Calculations on InEt3 adsorbed on α-cristobalite SiO2(101) with 4.9 single silanols per nm² (coverage 0.61 per nm², intact) with r²SCAN+rVV10 (remark: this method missed its lab check) yield an adsorption energy (negative if bound) of -1.04 eV.

Calculations on Cl on O's site in rutile GeO2 (P42/mnm) (charge +1) with hybrid DFT (HSE06) (remark: rough, as an atom is too loosely held to be harmonic) yield an on-site force constant of Cl (softest direction) of 2.5 eV/Å², an on-site force constant of Cl (intermediate direction) of 20.9 eV/Å² and an on-site force constant of Cl (stiffest direction) of 34.8 eV/Å².

With hybrid DFT (HSE06), we obtain for a vacancy of Si next to interstitial O in diamond cubic Si (Fd-3m) (in its lowest form at each charge) (remark: a charge isn't stable at this strain) a transition level above the valence band top at a hydrostatic volume change of -1.5% (+1/0) of -0.075 eV, a transition level above the valence band top at -2% biaxial strain in the (001) plane in the most favourable orientation (+1/0) of -0.499 eV, a transition level above the valence band top at +2% biaxial strain in the (001) plane in the most favourable orientation (+1/0) of -0.062 eV and a transition level above the valence band top at -1% strain under uniaxial stress along [110] in the most favourable orientation (+1/0) of -0.098 eV.

With LAK + defect scattering theory, we obtain for off-center substitutional O at the Ti site in titanium disilicide (Fddd) (lattice parameters ordered a < b < c) (remark: not checked against measurements) a residual resistivity in the dilute limit (averaged over directions) of 27.1 μΩ cm per at.%.

Calculations on the O atom (of those within 4 Å) whose 1s level changes most at an O vacancy (charge 0) in amorphous In-Ga-Zn-O (In:Ga:Zn = 1:3:2) with r²SCAN with half a core hole (remark: such values missed their lab check; a learned potential made the glass) yield a shift of the centroid of the O K-edge absorption (relative to the same atom without the defect, mean over the 3 sites where it's bonded to 1 In and 2 Ga) of -0.32 eV and a shift of the centroid of the O K-edge absorption (relative to the same atom without the defect, mean over the 3 sites where it's bonded to 1 In, 2 Ga and 1 Zn) of -0.15 eV.

With CCSD(T)//ωB97X-D3(BJ), we obtain for the gas-phase dissociative ionization e⁻ + TeCl2 → TeCl + Cl⁺ + 2 e⁻ (remark: not checked against measurements) a thermochemical threshold energy at 0 K of 15.40 eV.

Calculations on the band of the O-H stretch of hydrogen-bonded OH bonded to three Al (5 modes per cell) on hydroxylated α-Al₂O₃(11̄02) with terminal and bridging OH densities of 4.1 and 4.1 nm⁻² (lateral cell size 1.2 nm²) with DFT-PBEsol (remark: not checked against measurements; rough, from few k-points) yield an infrared intensity (per cell, summed over both in-plane directions) of 9600 km/mol.

Calculations on an interstitial O2 molecule in amorphous In2O3 (mean over sites beside voids) with hybrid DFT (HSE06) (remark: a learned potential made the glass; not checked against measurements, and a related check on crystals missed) yield a transition level below conduction band (0/-2) of 0.25 eV, a transition level below conduction band (0/-1) of 0.36 eV and a transition level below conduction band (-1/-2) of 0.15 eV.

With optB88-vdW//rev-vdW-DF2, we obtain for the conversion of adsorbed CHCCHCCHCHO and adsorbed oxygen into adsorbed CHCCHCCHCO and adsorbed OH on Ru(0001) (remark: not checked against measurements) a reaction energy (each species adsorbed separately) of 0.26 eV.

With DFT (LDA), we obtain for Ba-doped antipolar orthorhombic Pbca ZrO₂ with 3.12% Ba on the cation sites and 1.56% charge-compensating O vacancies on the O sites (coherent with the (001) plane of the polar phase at -1% biaxial strain, in its own most stable orientation, one SQS supercell (Zr₃₁BaO₆₃)) (remark: not checked against measurements) a shortest edge of the pseudocubic cell of 4.967 Å, a middle edge of the pseudocubic cell of 5.087 Å and a longest edge of the pseudocubic cell of 5.180 Å.

Calculations on the aqueous cleavage of the Si-O bond of Si(OSiH3)2(SiH3)-OSiH3 (a cluster model of silicon's native oxide) by water (helped by H3PO4) (with 3 extra water molecules treated explicitly, 1 mol L⁻¹ etchant, direct pathway involving no adduct) with ωB97M-V/C-PCM//B3LYP-D4 (remark: this method missed its lab check; the change with temperature is unreliable) yield a log10 of the Eyring rate per bond in s⁻¹ (80 °C, 1 mol/L of etchant) of -4.4 and a log10 of the Eyring rate per bond in s⁻¹ (160 °C, 1 mol/L of etchant) of -3.3.

Calculations on a boron–hydrogen defect pair (B_{Si}–Hᵢ) in β-silicon nitride (P6₃/m) (charge -1, spin 1/2, about C1 symmetry, nucleus: Si with 4 N at 1.73 to 1.76 Å, 2.63 Å from the atom with the most spin) with PBEsol on HSE06 geometries (remark: this charge is never the stable one; the isotropic part lacks core polarization) yield an isotropic ²⁹Si hyperfine coupling a of -2.62 MHz and an axial ²⁹Si hyperfine coupling b (A∥ = a + 2b) of -0.42 MHz.

With DFT (r2SCAN), we obtain for an O atom (bonded to 1 Ga and 3 Zn; 3.37 Å from the defect) at an O vacancy (charge 0; the missing O was bonded to 3 In; nearest metals In at 1.5 Å, In at 2.1 Å, In at 2.5 Å, Zn at 2.8 Å and Zn at 3.3 Å) in amorphous In-Ga-Zn-O (In:Ga:Zn = 4:2:3) (remark: such values missed their lab check; a learned potential made the glass) a quadrupole coupling C_Q of ¹⁷O of -3.90 MHz and a field-gradient asymmetry η of 0.57.

Calculations on the iron interstitial (Feᵢ) in carbon (Fd3̄m) with DD-RSH-CAM (remark: a lower state may be missing; this method missed its lab check on levels) yield a zero phonon line (electron capture at charge +1) of 4.01 eV, a relaxation energy (electron capture at charge +1) of 0.13 eV, a mean phonon energy (electron capture at charge +1) of 83 meV, a lower bound on the Huang Rhys factor (electron capture at charge +1) of 1.6, a classical barrier to nonradiative capture (electron capture at charge +1) of 29.26 eV and an emission peak if radiative (electron capture at charge +1) of 3.88 eV.

With PBEsol ΔSCF on r²SCAN+rVV10 geometries, we obtain for a Si atom (in C3H9Si; bonded to 3 C, and to 3 Mo of the surface) of the adsorbed product of the step SiMe3(NMe2) → SiMe3* + NMe2* on bare Mo(110) (coverage 0.89 per nm²) (remark: its lab check passed, but had no case like this; the product may have lower forms) a core-level Si 2p3/2 binding energy (from the Fermi level, calibrated to one measured line) of 99.92 eV.

Calculations on a Si atom (in C3H9Si; bonded to 3 C, and to O of the surface) of the adsorbed product of the step O-H* + SiMe3(NMe2) → O-SiMe3* + HNMe2 on 4H-SiC(0001) surface whose top silicon atoms each carry one chemisorbed OH (coverage = 1.02/nm2) with HSE06 ΔSCF on r²SCAN+rVV10 geometries (remark: not checked against measurements; an idealized termination; the product may have lower forms) yield a core-level Si 2p3/2 binding-energy shift (relative to Si bonded to N and 3 C in gaseous SiMe3(NMe2)) of -0.09 eV.